## gaseous MnCp(CO)(NCMe)⁻, quartet, rearranged, anion of: (acetonitrile)(carbonyl)(cyclopentadienyl)manganese
ωB97X-D3(BJ) results
remark: a ground state's spin is unsure
zero-point energy EZP: 3.710 eV